Formula & System & Theory & Result \\
\hline
gaseous Mo(OH)3⁻ & triplet, anion of: trihydroxomolybdenum & ωB97X-D3(BJ) & distance from the molybdenum centre to a ligand oxygen atom 1.934 Å; θ_O-Mo-O 120 degrees \\
gas-phase protolysis MoO2Br2 + CH3CH(CH3)OH → MoO2(CH3CH(CH3)O)Br + HBr & - & ωB97X-D3(BJ) & Mo-O distance (new bond, first product) 1.84 Å; first-product Mayer bond order for the newly created Mo–O bond 0.97; net atomic charge of Mo in the first product by Hirshfeld partitioning 0.90 e; H-Br distance (new bond, second product) 1.42 Å; Mayer bond order (MBO) of the newly formed H–Br bond in the second product 0.99 \\